When the initial uptake of (benzene)(1,3-cyclohexadiene)ruthenium after the inhibitor butanethiol (100 Pa; a full layer wherever it stays) on bare TiN(100) versus amorphous Si3N4 with 4.3 NH2 and 4.3 NH per nm² (precursor at 10 Pa) is calculated with transition-state theory on r2SCAN+rVV10 (no better than guessing on published processes) (remark: this method missed its lab check on sticking probabilities; first steps on ideal surfaces, not a film's selectivity; one patch of a glass that a learned potential made; the limits are for a further step that takes 1 s or no time; the slab has a lower form; this approach missed its lab check on selectivity; uptake on Si3N4 may be too low; uptake on TiN(100) may be too low), the lower-bound estimate of the decadic logarithm of the uptake-rate ratio of TiN(100) to Si3N4 at 150 °C is -51.7, the lower-bound estimate of the decadic logarithm of the uptake-rate ratio of TiN(100) to Si3N4 at 250 °C is -41.9, the lower-bound estimate of the decadic logarithm of the uptake-rate ratio of TiN(100) to Si3N4 at 350 °C is -35.2, the upper limit of log10 of the uptake rate on TiN(100) over that on Si3N4 at 150 °C is -47.1, the upper limit of log10 of the uptake rate on TiN(100) over that on Si3N4 at 250 °C is -35.4 and the upper limit of log10 of the uptake rate on TiN(100) over that on Si3N4 at 350 °C is -27.6.
When Sc_Al at the (0001) I1 stacking fault in hexagonal AlN (aluminum nitride) [No. 186] (net charge 0 e) is calculated with r2SCAN, the Bader charge on Sc at the site closest to the fault plane is 1.88 e, the nearest-neighbor distance of Sc on the site nearest the fault plane is 2.038 Å, the QTAIM charge of Sc at a site remote from the fault is 1.88 e, the shortest interatomic distance to Sc at a site far from the fault is 2.038 Å and the relaxation volume at a bulk-like site far from the fault plane is 7.1 Å3.
When a surface N atom (bonded to 5 Ta, and to Si of the adsorbate; 0.4 Å below the adsorbate-free surface's top heavy atom) beside reacted SiH4 (split into SiH2 (on N and Ta) and 2 × H (on Ta)) on bare cubic TaN(100), distorted (coverage 0.65 per nm²) is calculated with PBEsol ΔSCF on r2SCAN+rVV10 geometries (remark: its lab check passed, but had no case like this; the thin slab distorts; the surface is metastable, as it has a lower form; the slab is probably too thin, so it may be 0.4 eV off; other products may be lower), the Fermi-referenced N 1s XPS binding energy calibrated to a single measured peak is 398.17 eV and the N 1s BE shift from the substrate signal is -0.46 eV.
We ran BEEF-vdW on rev-vdW-DF2 geometries on an ordered monolayer of the thiol C12H10S (R-SH → RS* + ½ H2, R = biphenyl-4-yl) on clean Mo(110) single-crystal surface (grafting density 4.77 molecules/nm², 2 per simulation cell) (remark: not checked against measurements) and found that its SAM formation energy per molecule vs the unfunctionalized surface and gas-phase precursor (negative if exothermic) is -2.62 eV and its surface work function prior to functionalisation is 4.79 eV.
We ran DD-RSH-CAM on substitutional phosphorus on the oxygen site in hafnon (hafnium silicate) (remark: a further charge may be stable; this method missed its lab check) and found that its max. stable charge state q is 5 e and its minimum stable charge q_min is -1 e.
When a (111) superlattice composed of the perovskites SrTiO3 and SrSnO3 (single C2/m domain at 0 K, 3 then 1 cation planes repeated, cell clamped at its stress-free dimensions, pseudocubic axes c ≥ b ≥ a) is calculated with PBEsol (remark: the same calculation in r2SCAN+rVV10 missed its lab check; its symmetry isn't settled; omits the quantum motion that keeps real SrTiO3 non-polar), the directionally averaged static relative permittivity ε_r is 151, the static permittivity ε_⊥ perpendicular to the layers is 62.6, the static dielectric constant along a is 116, the static permittivity ε_b is 169 and the static permittivity parallel to the c axis is 169.
We ran rev-vdW-DF2 on the band of the Hf-N stretch of N bonded to two C and Hf (mixed with the skeletal bend at N bonded to two C and Hf; rock of CH3 bonded to N; the 3rd highest in wavenumber of 3 such; one mode per cell) at the reacting site after the step O-H* + Hf(NEtMe)4 → O-Hf(NEtMe)3* + HNEtMe on amorphous SiO2 slab bearing 4.1 OH per square nanometer of surface (1.5 nm² per periodic cell) (remark: one small patch, and a learned potential made the glass; the product may have lower forms) and found that its mean length of the bonds involved in the stretch is 2.117 Å.
We ran rev-vdW-DF2 on Mo((CH3)3CN)2(HN(CH3)2)(N(CH3)2)(NH2) adsorbed on Mo/N-terminated β-Mo2N(001) (remark: some starts fell apart, so it may be short-lived) and found that its net atoms-in-molecules (AIM) charge of the adsorbate is -1.28 e, its adsorption-induced work function change at a coverage of one adsorbate per 1.62 nm² is -1.37 eV and its top harmonic vibrational frequency of the adsorbed species is 3437 cm^-1.
When a 180°-twisted HfS2 bilayer with AbC CbA stacking (stacking written from the bottom layer up, anion sites capitalized) is calculated with HSE06-D3(BJ) on r2SCAN+rVV10 geometries (remark: not checked against measurements; sensitive to the layer spacing, which this method didn't relax), the ΔE vs. AbC AcB stacking is 95.82 meV per unit cell.
When cubic SiC (silicon carbide) [No. 216] (stretched along [110], otherwise unconstrained) is calculated with r2SCAN, the ε_trans along [001] at ε_axial = +30% is -12.1 %, the ε_trans along [001] at ε_axial = +32.5% is -13.4 %, the ε_trans along [001] at ε_axial = +35% is -14.4 % and the ε_trans along [001] at ε_axial = +37.5% is -15.3 %.
We ran ωB97M-V//PBE0-D3(BJ) on the gas-phase reaction FeCpCl(CO)2 → FeCpCl(CO) + CO (remark: this method missed its lab check; unsure, as CCSD(T) disagrees; a ground state's spin is unsure) and found that its bond dissociation enthalpy (BDE) at 298 K is 80.2 kJ mol⁻¹, its Δ_rG (298 K, 1 bar) is 27 kJ mol⁻¹, its Δ_rG (500 K, 1 bar) is -9 kJ mol⁻¹ and its Δ_rG (700 K, 1 bar) is -45 kJ mol⁻¹.
We ran r2SCAN on substitutional ruthenium on the tantalum site in B-tantalum pentoxide (remark: the spin is unsure) and found that its no. of unpaired e⁻ (charge +3) is 0.0, its no. of unpaired e⁻ (charge +2) is 1, its no. of unpaired e⁻ (charge +1) is 2, its no. of unpaired e⁻ (charge 0) is 3, its no. of unpaired e⁻ (charge -1) is 2 and its no. of unpaired e⁻ (charge -2) is 1.